DFT results

IrNi5 (Amm2) | TPSS (remark: doubtful: it includes the strain energy of another functional's geometry) | formation energy: 0.1 eV per atom